Crystal, Symmetry, Case, Functional, Density of states within about 0.4 eV of the Fermi level [states/eV per atom]
CuGa2MnRh2Ti2, "P-4m2, tetragonal", "V_Ga^0 defect, 32 atoms per supercell", PBEsol, 0.559